Simulation summary

Task: estimate the transition-state theory on RPBE//r2SCAN+rVV10 result for the etch step Cl(g) → Cl (on the site's own Si), with the surface's Si-Si and Si-Si (the named bond) parted, and Si-Cl formed (the first reaction of Cl• near the Si-Si back bond of (*Si)2SiCl2; once the site has reacted with 1 Cl2) on Si(111), with one Cl on each top Si atom (1.15 nm² cell) (remark: r2SCAN+rVV10 missed its lab check on barriers; an adsorbed atom starts beneath the surface; another bond may react more easily; includes the strain of a crowded layer; semilocal DFT tends to lower or remove radicals' barriers).
Answer: log10 of the surface reaction rate constant in s⁻¹ at 25 °C, from the adsorbed state 2.8 and log10 of the surface reaction rate constant in s⁻¹ at 250 °C, from the adsorbed state 6.8

Q: What does transition-state theory on r2SCAN+rVV10 give for the etch step (*O)3SiCl + HF(g) + H2O(g) → (*O)3SiF + HCl(g) + H2O(g) (HF replacing Cl, with H2O as the proton's relay) on (101) surface of α-cristobalite SiO₂ with a single-silanol density of 4.9 nm⁻² (1.63 nm² cell) (remark: this method missed its lab check on barriers)?
A: The log10 k (k in s⁻¹, reaction from the adsorbed state, 25 °C) is -5.8 and the log10 k (k in s⁻¹, reaction from the adsorbed state, 600 °C) is 6.0.